Relaxed structures from a DFT study of these cases:
- an N vacancy with added H near the interface of Si3N4 on the polar faces of GaN
- an N vacancy near the interface of Si3N4 on the polar faces of GaN

They can include metastable forms and reference structures, such as a clean host or a free molecule. Learned potentials proposed many of the starting structures, and made any amorphous part.

A periodic cell (Ga75H21N145Si50, net moment 1 μB), relaxed in r2SCAN:
291
Lattice="11.4786 0 0 -0.4415 11.4701 0 -0.2932 -0.2245 23.9293" pbc="T T T"
H 7.241 10.298 0.022
N 10.165 1.228 0.447
N 0.037 6.624 0.546
N 9.187 4.399 0.688
N 1.691 0.426 0.84
N 6.997 1.959 0.8
N 3.844 2.708 0.846
N 0.768 3.561 0.84
N 6.136 4.974 0.772
N 2.172 8.85 0.829
N 10.542 9.629 0.782
N 4.307 11.087 0.786
N 3.063 5.767 0.864
N 8.305 7.348 0.927
N 5.265 8.072 0.894
N 7.42 10.399 1.011
Ga 8.742 2.491 1.256
Ga 10.137 7.832 1.346
Ga 9.235 10.966 1.315
Ga 0.408 1.672 1.362
Ga 5.697 3.163 1.415
Ga 10.954 4.866 1.42
Ga 4.755 6.255 1.419
Ga 1.791 7.022 1.363
Ga 0.846 10.176 1.385
Ga 6.533 0.267 1.454
Ga 3.376 0.895 1.461
Ga 2.588 4.079 1.471
Ga 7.849 5.552 1.463
Ga 3.92 9.333 1.495
Ga 6.999 8.609 1.555
N 0.36 1.725 3.34
N 8.8 2.488 3.274
N 10.971 4.813 3.338
N 1.701 7.078 3.347
N 10.108 7.83 3.307
N 9.223 10.925 3.295
N 6.535 0.185 3.407
N 3.476 0.934 3.412
N 5.657 3.245 3.375
N 2.575 3.989 3.413
N 7.876 5.531 3.38
N 4.819 6.305 3.388
N 3.912 9.354 3.414
N 0.818 10.11 3.358
N 7.001 8.603 3.459
Ga 1.684 0.434 3.995
Ga 10.096 1.22 3.997
Ga 7.016 1.982 3.968
Ga 3.904 2.719 4.036
Ga 0.807 3.492 4.001
Ga 9.214 4.251 3.984
Ga 6.103 5.015 4.023
Ga 3.028 5.794 3.987
Ga -0.043 6.583 4.003
Ga 8.346 7.319 4.005
Ga 2.124 8.85 4.022
Ga 10.533 9.632 3.968
Ga 7.46 10.415 4.009
Ga 5.23 8.073 4.061
Ga 4.347 11.145 4.064
N 7.012 1.968 5.94
N 9.218 4.251 5.934
N -0.051 6.55 5.942
N 8.327 7.318 5.939
N 10.528 9.619 5.925
N 1.688 0.432 5.97
N 10.098 1.198 5.962
N 3.903 2.721 5.987
N 0.815 3.484 5.956
N 6.113 5.011 5.963
N 3.026 5.787 5.951
N 5.225 8.082 5.997
N 2.131 8.86 5.972
N 7.459 10.397 5.961
N 4.348 11.143 6.01
Ga 10.099 7.833 6.549
Ga 6.567 0.189 6.612
Ga 3.446 0.944 6.633
Ga 0.382 1.709 6.633
Ga 8.77 2.468 6.595
Ga 5.676 3.223 6.599
Ga 2.58 4.006 6.604
Ga 10.985 4.763 6.587
Ga 7.884 5.528 6.56
Ga 4.788 6.283 6.603
Ga 1.716 7.069 6.593
Ga 7.006 8.611 6.578
Ga 3.892 9.356 6.623
Ga 0.8 10.124 6.625
Ga 9.224 10.882 6.617
N 8.771 2.463 8.549
N 11 4.754 8.538
N 7.877 5.528 8.496
N 1.725 7.078 8.537
N 10.093 7.801 8.466
N 7 8.618 8.523
N 6.56 0.173 8.577
N 3.44 0.941 8.592
N 0.393 1.702 8.608
N 5.669 3.214 8.552
N 2.582 4.004 8.563
N 4.795 6.275 8.55
N 3.885 9.344 8.566
N 0.789 10.111 8.604
N 9.237 10.861 8.582
Ga 9.213 4.274 9.129
Ga -0.047 6.564 9.119
Ga 8.327 7.32 9.098
Ga 5.237 8.072 9.141
Ga 10.096 1.183 9.214
Ga 7.002 1.962 9.199
Ga 3.897 2.732 9.22
Ga 0.839 3.491 9.247
Ga 6.13 4.998 9.162
Ga 3.019 5.789 9.201
Ga 2.122 8.851 9.239
Ga 7.468 10.383 9.217
Ga 4.329 11.127 9.189
Ga 1.693 0.404 9.286
Ga 10.515 9.532 9.28
N -0.042 6.641 11.038
N 8.354 7.385 11.012
N 9.21 4.337 11.054
N 6.157 4.989 11.114
N 3.017 5.812 11.148
N 5.254 8.052 11.078
N 4.301 11.095 11.129
N 10.079 1.232 11.154
N 7.005 1.965 11.167
N 3.903 2.76 11.176
N 0.837 3.533 11.243
N 2.132 8.862 11.211
N 7.482 10.409 11.192
N 1.718 0.424 11.276
Ga 10.132 8.029 11.591
Ga 6.506 0.161 11.74
Ga 8.785 2.564 11.714
Ga 10.967 4.885 11.651
Ga 7.896 5.638 11.712
Ga 4.812 6.255 11.708
Ga 7.017 8.598 11.694
Ga 5.679 3.225 11.778
Ga 1.68 7.059 11.815
Ga 3.951 9.285 11.761
Ga 3.512 0.975 11.868
Ga 0.355 1.723 11.869
Ga 2.61 4.061 11.927
Ga 9.191 11.012 12.021
Ga 1.031 10.17 12.157
H 0.238 1.561 13.409
H 3.728 1.119 13.451
N 10.024 7.87 13.538
N 6.108 0.039 13.571
N 8.944 2.972 13.567
N 10.806 5.228 13.581
N 8.108 5.812 13.627
N 5.027 6.112 13.605
N 6.995 8.301 13.583
N 1.419 7.153 13.737
N 2.958 4.289 13.802
N 4.082 8.686 13.753
N 5.578 3.152 13.867
N 9.007 0.05 14.022
H 0.001 4.572 14.009
N 1.632 9.838 14.023
H 6.551 3.398 14.087
Si 9.163 4.6 14.082
Si 8.434 7.465 14.109
H 4.285 9.623 14.137
Si -0.213 6.879 14.23
Si 5.521 7.617 14.196
H 0.448 2.682 14.448
Si 4.563 4.663 14.36
Si 2.418 8.329 14.503
Si 5.593 1.363 14.601
H 9.309 11.013 14.553
Si 6.948 11.22 14.662
Si 8.821 1.756 14.756
N 0.557 3.418 15.152
N 7.234 1.421 15.325
Si 2.181 3.918 15.269
Si 0.909 10.615 15.293
N 1.523 0.822 15.525
N 9.215 4.351 15.749
N 10.683 10.655 15.701
N 8.498 7.904 15.827
N 4.652 0.465 15.921
N 10.1 1.861 15.939
N 3.376 2.748 15.852
N 5.715 7.657 15.909
N 6.582 10.189 15.94
N -0.38 6.822 15.992
N 4.715 4.842 16.093
Si 10.625 3.482 16.177
N 2.823 8.042 16.186
Si -0.102 0.82 16.301
Si 3.025 1.189 16.294
H 9.054 5.139 16.363
N 1.961 5.271 16.395
Si 7.058 8.604 16.436
Si 9.815 7.608 16.888
Si 4.398 7.931 16.913
N 1.303 10.037 16.925
Si 5.269 10.872 16.936
Si 4.544 3.352 16.99
H 6.425 2.071 17.073
Si 0.506 5.777 17.14
Si 3.453 5.404 17.207
Si -0.352 10.211 17.323
N 4.26 9.578 17.547
N 11.083 4.232 17.614
Si 2.525 9.166 17.621
N 5.698 2.369 17.732
H 6.818 6.05 17.833
N 2.597 1.363 17.94
N -0.135 0.329 18.022
N 10.31 8.926 17.951
N 9.403 6.451 18.075
N 4.079 6.701 18.109
N 6.862 0.127 18.183
N 3.497 4.011 18.203
N 7.104 8.772 18.152
H 2.053 0.621 18.353
N 0.613 6.762 18.583
H 8.752 2.149 18.666
Si 7.936 5.998 18.788
Si 2.676 2.741 18.946
Si 7.381 10.366 18.886
N 9.653 2.216 19.132
Si 10.072 3.896 19.053
Si 5.922 1.281 19.16
N 8.363 4.434 19.334
N 2.119 8.849 19.35
Si 10.368 0.693 19.434
Si 10.573 6.522 19.363
N 8.986 10.679 19.514
Si 6.512 8.128 19.719
Si 10.116 9.3 19.655
Si 4.286 6.279 19.832
Si 1.61 7.269 19.948
N 4.984 -0.061 19.958
N 1.299 3.03 19.971
N 3.816 2.307 20.132
N 10.936 4.99 20.076
N 5.434 4.904 20.175
N 7.507 6.862 20.245
N 2.571 5.862 20.275
N 9.906 7.772 20.32
N 4.905 7.926 20.278
N 6.647 9.756 20.32
N 6.409 2.48 20.375
Si 7.123 4.047 20.438
N 2.15 0.32 20.515
Si 1.129 4.657 20.617
N -0.02 9.89 20.608
Si 1.726 10.065 20.595
Si 3.783 0.744 20.802
Si 4.904 3.37 20.766
Si 4.789 9.738 20.809
N 10.997 0.937 21.145
Si 1.138 1.599 21.061
H -0.378 10.705 21.123
Si 8.701 7.37 21.473
H 0.17 8.232 21.53
N 0.71 7.368 21.569
N 3.146 9.875 21.685
Si 7.268 10.095 21.921
N 8.37 0.286 22.151
N 7.37 4.305 22.178
N 0.778 4.828 22.326
N 8.213 8.746 22.322
N 4.524 3.636 22.423
N 9.552 6.025 22.367
N 5.539 10.148 22.409
H 7.57 0.822 22.51
N 4.087 0.939 22.479
Si 9.81 1.258 22.508
N 1.684 2.301 22.543
N 10.128 3.033 22.525
H 5.503 6.12 22.576
Si -0.158 6.236 22.653
Si 8.975 4.394 22.842
Si 0.388 3.35 23.048
Si 5.794 4.721 22.952
Si 4.058 10.826 22.965
Si 3.436 2.404 23.054
H 1.939 8.626 23.737
H 10.177 9.389 23.69
H 7.957 7.271 23.845
H 5.006 7.899 23.803

A periodic cell (Ga75H21N145Si50, charge -1), relaxed in r2SCAN:
291
Lattice="11.4786 0 0 -0.4415 11.4701 0 -0.2932 -0.2245 23.9293" pbc="T T T"
H 7.239 10.297 0.018
N 10.168 1.225 0.445
N 0.038 6.62 0.543
N 9.188 4.395 0.684
N 1.694 0.422 0.832
N 6.999 1.954 0.794
N 3.846 2.704 0.845
N 0.771 3.557 0.837
N 6.138 4.97 0.77
N 2.174 8.847 0.825
N 10.544 9.625 0.776
N 4.309 11.083 0.784
N 3.065 5.763 0.857
N 8.305 7.344 0.922
N 5.265 8.068 0.89
N 7.421 10.395 1.005
Ga 8.742 2.486 1.258
Ga 10.138 7.829 1.344
Ga 9.236 10.961 1.315
Ga 0.412 1.667 1.362
Ga 5.699 3.158 1.416
Ga 10.955 4.861 1.418
Ga 4.756 6.251 1.42
Ga 1.794 7.018 1.361
Ga 0.848 10.172 1.383
Ga 6.535 0.264 1.456
Ga 3.377 0.89 1.462
Ga 2.591 4.076 1.471
Ga 7.851 5.548 1.462
Ga 3.921 9.33 1.496
Ga 6.999 8.606 1.552
N 0.363 1.719 3.336
N 8.801 2.481 3.27
N 10.972 4.806 3.331
N 1.704 7.075 3.34
N 10.108 7.824 3.3
N 9.224 10.919 3.289
N 6.537 0.179 3.405
N 3.478 0.928 3.41
N 5.659 3.238 3.373
N 2.578 3.986 3.41
N 7.876 5.524 3.375
N 4.82 6.302 3.386
N 3.913 9.35 3.413
N 0.82 10.105 3.352
N 7 8.599 3.452
Ga 1.686 0.426 4.002
Ga 10.099 1.213 3.999
Ga 7.018 1.975 3.976
Ga 3.905 2.714 4.039
Ga 0.81 3.486 4.002
Ga 9.216 4.244 3.983
Ga 6.103 5.009 4.025
Ga 3.029 5.791 3.992
Ga -0.04 6.576 3.998
Ga 8.343 7.314 4.002
Ga 2.124 8.847 4.027
Ga 10.535 9.627 3.969
Ga 7.462 10.409 4.013
Ga 5.231 8.07 4.067
Ga 4.35 11.139 4.072
N 7.014 1.958 5.942
N 9.219 4.241 5.927
N -0.046 6.54 5.928
N 8.319 7.31 5.928
N 10.528 9.609 5.915
N 1.691 0.423 5.969
N 10.102 1.189 5.957
N 3.905 2.715 5.985
N 0.82 3.478 5.951
N 6.11 5.003 5.961
N 3.028 5.785 5.95
N 5.223 8.08 5.998
N 2.128 8.858 5.97
N 7.463 10.391 5.958
N 4.353 11.136 6.013
Ga 10.096 7.819 6.539
Ga 6.575 0.177 6.628
Ga 3.448 0.936 6.641
Ga 0.386 1.701 6.638
Ga 8.775 2.457 6.601
Ga 5.678 3.215 6.606
Ga 2.583 4.003 6.608
Ga 10.986 4.756 6.584
Ga 7.884 5.518 6.559
Ga 4.789 6.281 6.611
Ga 1.715 7.069 6.599
Ga 7.006 8.607 6.587
Ga 3.885 9.351 6.637
Ga 0.791 10.117 6.647
Ga 9.231 10.87 6.63
N 10.081 7.765 8.431
N 8.778 2.45 8.547
N 11 4.74 8.526
N 7.872 5.507 8.488
N 1.722 7.082 8.537
N 6.998 8.616 8.526
N 6.575 0.159 8.588
N 3.449 0.936 8.592
N 0.403 1.701 8.601
N 5.673 3.204 8.554
N 2.59 4.007 8.562
N 4.796 6.276 8.553
N 3.872 9.342 8.576
N 0.768 10.11 8.608
N 9.252 10.85 8.575
Ga 9.214 4.26 9.132
Ga -0.052 6.554 9.107
Ga 8.321 7.303 9.089
Ga 10.11 1.165 9.223
Ga 7.011 1.951 9.208
Ga 3.899 2.727 9.226
Ga 0.844 3.489 9.242
Ga 6.128 4.991 9.165
Ga 3.016 5.797 9.207
Ga 5.234 8.079 9.155
Ga 7.504 10.376 9.249
Ga 4.338 11.122 9.2
Ga 1.698 0.397 9.301
Ga 2.095 8.865 9.271
Ga 10.494 9.478 9.349
N -0.042 6.616 11.023
N 8.316 7.349 10.999
N 9.21 4.323 11.055
N 6.147 4.984 11.113
N 5.234 8.076 11.089
N 4.335 11.097 11.137
N 10.116 1.243 11.152
N 7.019 1.955 11.173
N 3.912 2.769 11.179
N 0.852 3.558 11.228
N 3.015 5.837 11.15
N 2.054 8.918 11.241
N 7.581 10.402 11.223
N 1.752 0.465 11.274
Ga 10.116 8.019 11.495
Ga 10.967 4.881 11.645
Ga 6.569 0.13 11.744
Ga 8.808 2.54 11.719
Ga 7.888 5.62 11.709
Ga 4.813 6.269 11.706
Ga 7.024 8.608 11.69
Ga 5.689 3.217 11.778
Ga 1.662 7.096 11.808
Ga 3.891 9.302 11.766
Ga 3.532 0.968 11.856
Ga 0.391 1.754 11.854
Ga 2.617 4.08 11.918
Ga 9.436 10.986 12.091
Ga 0.777 10.244 12.219
H 0.268 1.637 13.398
H 3.848 1.155 13.459
N 10.015 7.87 13.489
N 6.124 0.014 13.567
N 8.949 2.967 13.574
N 10.803 5.231 13.577
N 8.104 5.806 13.626
N 5.027 6.112 13.604
N 6.99 8.296 13.58
N 1.415 7.159 13.738
N 2.96 4.287 13.8
N 4.076 8.682 13.76
N 5.581 3.156 13.86
H 0.002 4.584 14.007
N 9.018 0.06 14.063
H 6.553 3.394 14.093
Si 9.163 4.598 14.077
Si 8.435 7.466 14.086
H 4.282 9.621 14.135
N 1.649 9.849 14.057
Si -0.222 6.893 14.204
Si 5.517 7.619 14.19
H 0.442 2.698 14.44
Si 4.567 4.66 14.352
Si 2.408 8.345 14.505
Si 5.562 1.344 14.562
H 9.309 11.022 14.603
Si 6.956 11.227 14.667
Si 8.813 1.755 14.767
N 0.556 3.424 15.157
N 7.212 1.427 15.318
Si 2.181 3.919 15.265
Si 0.916 10.615 15.312
N 1.515 0.828 15.536
N 9.216 4.359 15.748
N 10.687 10.655 15.725
N 8.503 7.91 15.814
N 4.643 0.455 15.917
N 3.372 2.747 15.854
N 5.714 7.656 15.908
N 6.582 10.189 15.943
N 10.094 1.867 15.959
N -0.382 6.832 15.982
N 4.717 4.838 16.09
Si 10.623 3.488 16.176
N 2.82 8.041 16.198
Si -0.106 0.825 16.308
Si 3.023 1.187 16.294
H 9.061 5.154 16.353
N 1.964 5.271 16.397
Si 7.059 8.604 16.424
Si 9.816 7.617 16.878
Si 4.399 7.931 16.91
Si 5.266 10.87 16.926
Si 4.544 3.348 16.984
N 1.311 10.057 16.957
H 6.409 2.054 17.051
Si 0.507 5.787 17.128
Si 3.457 5.402 17.203
Si -0.345 10.219 17.341
N 11.082 4.24 17.614
Si 2.53 9.166 17.623
N 4.266 9.574 17.555
N 5.697 2.362 17.725
H 6.817 6.052 17.829
N 2.606 1.362 17.945
N -0.134 0.338 18.037
N 10.313 8.929 17.956
N 9.403 6.459 18.07
N 4.086 6.697 18.109
N 7.11 8.768 18.148
N 6.866 0.125 18.181
N 3.503 4.011 18.204
H 2.061 0.619 18.355
N 0.614 6.765 18.58
H 8.761 2.152 18.652
Si 7.938 6.002 18.781
Si 2.677 2.742 18.944
Si 7.384 10.363 18.88
Si 10.074 3.9 19.049
N 9.65 2.22 19.142
Si 5.93 1.279 19.15
N 8.363 4.439 19.329
Si 10.366 0.696 19.438
Si 10.574 6.525 19.356
N 2.126 8.845 19.358
N 8.986 10.679 19.52
Si 6.513 8.128 19.712
Si 10.116 9.3 19.657
Si 4.286 6.278 19.828
Si 1.611 7.267 19.946
N 4.987 -0.057 19.957
N 1.295 3.029 19.967
N 3.805 2.313 20.144
N 10.935 4.994 20.074
N 5.435 4.905 20.177
N 7.508 6.861 20.241
N 2.571 5.86 20.275
N 9.908 7.77 20.321
N 4.908 7.924 20.278
N 6.647 9.755 20.316
N 6.407 2.481 20.368
Si 7.122 4.049 20.432
N 2.153 0.317 20.518
Si 1.127 4.656 20.613
N -0.018 9.887 20.613
Si 1.729 10.061 20.596
Si 3.785 0.747 20.801
Si 4.904 3.37 20.764
Si 4.791 9.739 20.805
N 10.998 0.935 21.148
Si 1.14 1.598 21.058
H -0.375 10.706 21.123
Si 8.701 7.368 21.469
H 0.172 8.23 21.531
N 0.712 7.365 21.57
N 3.15 9.874 21.686
Si 7.27 10.094 21.915
N 8.372 0.284 22.152
N 7.372 4.302 22.174
N 0.778 4.826 22.322
N 8.213 8.744 22.318
N 4.528 3.635 22.424
N 9.551 6.023 22.365
N 5.542 10.148 22.406
H 7.574 0.817 22.521
N 4.09 0.937 22.479
Si 9.812 1.256 22.509
N 1.688 2.3 22.54
N 10.13 3.032 22.523
H 5.508 6.117 22.576
Si -0.158 6.233 22.651
Si 8.976 4.391 22.84
Si 0.391 3.348 23.046
Si 5.797 4.717 22.951
Si 4.061 10.824 22.964
Si 3.439 2.401 23.053
H 1.943 8.623 23.732
H 10.178 9.386 23.684
H 7.957 7.266 23.84
H 5.004 7.894 23.799

A periodic cell (Ga75H21N145Si50, charge -3), relaxed in r2SCAN:
291
Lattice="11.4786 0 0 -0.4415 11.4701 0 -0.2932 -0.2245 23.9293" pbc="T T T"
H 7.232 10.303 0.006
N 10.166 1.224 0.435
N 0.036 6.618 0.538
N 9.186 4.395 0.677
N 1.689 0.421 0.814
N 6.995 1.955 0.776
N 3.841 2.704 0.837
N 0.767 3.555 0.831
N 6.137 4.969 0.762
N 3.062 5.761 0.839
N 2.17 8.845 0.813
N 10.541 9.625 0.765
N 4.304 11.083 0.775
N 8.304 7.343 0.909
N 5.262 8.066 0.873
N 7.417 10.396 0.993
Ga 8.738 2.487 1.257
Ga 10.136 7.83 1.342
Ga 9.235 10.96 1.312
Ga 6.531 0.267 1.45
Ga 0.409 1.665 1.361
Ga 5.696 3.158 1.413
Ga 10.953 4.859 1.419
Ga 4.751 6.249 1.414
Ga 1.792 7.016 1.36
Ga 0.844 10.173 1.38
Ga 3.369 0.89 1.457
Ga 2.588 4.078 1.47
Ga 7.849 5.549 1.459
Ga 6.996 8.605 1.541
Ga 3.917 9.328 1.485
N 0.357 1.722 3.325
N 8.796 2.486 3.257
N 10.969 4.808 3.326
N 1.701 7.073 3.329
N 10.108 7.827 3.289
N 0.816 10.108 3.34
N 9.221 10.922 3.277
N 6.53 0.186 3.389
N 3.468 0.933 3.397
N 5.652 3.242 3.361
N 2.571 3.987 3.401
N 7.874 5.527 3.365
N 4.815 6.3 3.37
N 6.998 8.598 3.434
N 3.909 9.35 3.394
Ga 1.678 0.429 4.007
Ga 10.093 1.217 4
Ga 7.013 1.981 3.974
Ga 3.899 2.717 4.042
Ga 0.804 3.487 4.011
Ga 9.212 4.248 3.989
Ga 6.101 5.013 4.027
Ga 3.025 5.791 3.998
Ga -0.045 6.579 4.005
Ga 8.346 7.317 4.004
Ga 2.121 8.847 4.024
Ga 10.532 9.629 3.976
Ga 7.455 10.411 4.005
Ga 5.228 8.068 4.058
Ga 4.341 11.142 4.06
N 10.092 1.199 5.943
N 7.007 1.973 5.925
N 0.811 3.479 5.949
N 9.216 4.248 5.92
N 3.025 5.781 5.942
N -0.05 6.545 5.923
N 8.327 7.316 5.916
N 10.524 9.617 5.908
N 7.448 10.397 5.934
N 1.679 0.43 5.958
N 3.898 2.72 5.979
N 6.111 5.011 5.952
N 5.221 8.076 5.974
N 2.129 8.857 5.952
N 4.336 11.142 5.987
Ga 6.557 0.19 6.608
Ga 3.434 0.939 6.644
Ga 8.768 2.467 6.608
Ga 5.671 3.226 6.613
Ga 2.571 4.004 6.624
Ga 10.982 4.766 6.605
Ga 7.887 5.532 6.574
Ga 4.785 6.283 6.617
Ga 1.712 7.069 6.606
Ga 10.099 7.83 6.575
Ga 7.006 8.605 6.58
Ga 3.89 9.352 6.627
Ga 9.216 10.876 6.631
Ga 0.372 1.702 6.655
Ga 0.793 10.116 6.657
N 6.53 0.194 8.543
N 8.76 2.465 8.543
N 10.996 4.745 8.528
N 7.88 5.525 8.485
N 4.794 6.273 8.546
N 1.735 7.076 8.518
N 10.099 7.787 8.453
N 6.999 8.614 8.491
N 3.902 9.345 8.548
N 9.206 10.863 8.549
N 3.427 0.945 8.584
N 0.379 1.691 8.611
N 5.658 3.222 8.55
N 2.569 4.001 8.568
N 0.798 10.102 8.591
Ga 9.214 4.278 9.145
Ga 10.073 1.155 9.228
Ga 6.994 1.964 9.205
Ga 3.885 2.73 9.23
Ga 6.142 5.008 9.178
Ga 3.009 5.794 9.225
Ga -0.052 6.581 9.181
Ga 8.355 7.333 9.157
Ga 5.255 8.072 9.156
Ga 7.44 10.386 9.194
Ga 4.313 11.128 9.191
Ga 1.678 0.378 9.316
Ga 0.818 3.483 9.278
Ga 2.13 8.847 9.255
Ga 10.493 9.49 9.427
N 0.07 6.549 11.027
N 8.277 7.367 11.005
N 9.213 4.325 11.063
N 6.166 4.972 11.116
N 5.269 8.041 11.079
N 7.299 10.437 11.116
N 4.25 11.111 11.128
N 10.029 1.202 11.157
N 6.987 1.973 11.169
N 3.894 2.749 11.183
N 3.059 5.781 11.159
N 2.257 8.818 11.184
N 1.718 0.4 11.293
N 0.821 3.472 11.263
Ga 10.98 4.906 11.642
Ga 6.436 0.179 11.727
Ga 8.783 2.56 11.722
Ga 7.922 5.676 11.698
Ga 4.838 6.253 11.699
Ga 7.051 8.6 11.671
Ga 3.468 0.966 11.85
Ga 5.669 3.236 11.768
Ga 1.688 7.066 11.798
Ga 3.987 9.271 11.753
Ga 0.322 1.647 11.872
Ga 2.586 4.053 11.912
Ga 10.362 9.005 11.969
Ga 9.026 10.942 11.978
Ga 0.994 10.024 12.158
H 0.18 1.547 13.422
H 3.872 1.199 13.486
N 6.067 0.019 13.571
N 8.912 2.984 13.585
N 10.811 5.229 13.593
N 8.117 5.827 13.637
N 5.045 6.104 13.61
N 10.053 7.897 13.586
N 7.011 8.319 13.594
N 2.953 4.277 13.806
N 1.453 7.17 13.757
N 4.131 8.657 13.773
N 5.559 3.167 13.85
H 0.007 4.576 14.004
N 8.929 0.112 14.069
H 6.534 3.388 14.082
Si 9.165 4.614 14.077
Si 8.465 7.485 14.073
H 4.326 9.605 14.13
N 1.819 9.874 14.117
Si -0.192 6.895 14.197
Si 5.555 7.608 14.189
Si 4.563 4.661 14.341
H 0.435 2.677 14.437
Si 5.479 1.351 14.541
Si 2.467 8.335 14.518
H 9.261 11.036 14.474
Si 6.896 11.252 14.676
Si 8.757 1.772 14.775
N 0.558 3.391 15.167
N 7.143 1.449 15.327
Si 2.18 3.902 15.265
Si 0.959 10.599 15.3
N 1.513 0.818 15.539
N 10.713 10.625 15.698
N 9.217 4.354 15.754
N 8.504 7.907 15.831
N 4.616 0.439 15.945
N 3.373 2.73 15.864
N 5.731 7.638 15.922
N 6.559 10.19 15.948
N 10.069 1.854 15.957
N -0.366 6.811 15.997
N 4.713 4.829 16.09
Si 10.617 3.47 16.171
N 2.842 8.006 16.226
Si -0.122 0.801 16.265
Si 3.009 1.172 16.308
N 1.963 5.245 16.41
H 9.084 5.157 16.353
Si 7.065 8.605 16.417
Si 9.827 7.606 16.866
Si 4.42 7.915 16.924
Si 5.249 10.86 16.928
H 6.385 2.03 17.029
Si 4.544 3.34 16.983
N 1.327 10.052 16.971
Si 0.507 5.771 17.129
Si 3.461 5.396 17.201
Si -0.333 10.205 17.318
N 11.079 4.22 17.616
Si 2.541 9.146 17.621
N 4.276 9.557 17.58
N 5.699 2.355 17.728
H 6.819 6.047 17.829
N -0.149 0.323 18.014
N 2.584 1.36 17.957
N 10.328 8.919 17.953
N 9.408 6.455 18.074
N 4.104 6.677 18.123
N 7.113 8.767 18.149
N 6.872 0.121 18.186
N 3.509 4.005 18.211
H 2.003 0.634 18.346
H 8.783 2.137 18.6
N 0.622 6.744 18.593
Si 7.943 5.998 18.775
Si 2.673 2.742 18.943
Si 7.386 10.357 18.877
Si 10.072 3.89 19.042
Si 5.94 1.274 19.143
N 9.642 2.208 19.143
N 8.361 4.432 19.327
Si 10.367 0.685 19.419
Si 10.576 6.517 19.355
N 2.131 8.83 19.365
N 8.987 10.668 19.522
Si 10.125 9.293 19.644
Si 6.515 8.124 19.707
Si 4.29 6.27 19.831
N 4.987 -0.056 19.956
N 1.289 3.026 19.968
Si 1.615 7.257 19.95
N 10.927 4.983 20.077
N 3.791 2.316 20.154
N 5.44 4.899 20.184
N 7.51 6.858 20.239
N 2.575 5.851 20.288
N 9.915 7.767 20.321
N 4.913 7.918 20.287
N 6.646 9.752 20.314
N 6.403 2.476 20.369
Si 7.12 4.043 20.428
N 2.151 0.31 20.523
Si 1.121 4.651 20.611
N -0.015 9.881 20.612
Si 1.731 10.053 20.592
Si 3.783 0.747 20.796
Si 4.903 3.364 20.762
Si 4.793 9.736 20.801
N 10.997 0.931 21.141
Si 1.137 1.593 21.054
H -0.373 10.7 21.119
Si 8.703 7.366 21.461
H 0.174 8.226 21.532
N 0.714 7.361 21.578
N 3.152 9.869 21.686
Si 7.27 10.09 21.91
N 8.371 0.281 22.147
N 7.373 4.297 22.171
N 0.774 4.822 22.321
N 8.213 8.74 22.313
N 4.528 3.631 22.422
N 9.55 6.02 22.362
N 5.543 10.148 22.403
H 7.577 0.809 22.531
N 4.088 0.935 22.474
Si 9.812 1.252 22.501
N 1.684 2.297 22.536
N 10.128 3.028 22.517
H 5.51 6.113 22.569
Si -0.16 6.23 22.652
Si 8.976 4.389 22.835
Si 5.798 4.713 22.946
Si 3.436 2.399 23.048
Si 0.388 3.345 23.043
Si 4.061 10.823 22.959
H 1.934 8.618 23.721
H 10.174 9.385 23.673
H 7.959 7.264 23.828
H 5 7.89 23.783
